When tetrakis(dimethylamido)hafnium adsorbed on adsorbate-free amorphous HfO₂ (surface cell area 1.19 nm²) is calculated with r2SCAN+rVV10 (remark: one patch of a glass that a learned potential made; the adsorbed molecule has a nearly broken bond), the adsorption-induced dipole moment per cell, positive if its positive end points away from the surface is 0.72 e Å, the ZPE correction to the adsorption energy is 0.17 eV and the entropy change upon adsorption within the harmonic approximation, T = 250 °C, p = 1 bar is -295 J/(mol K).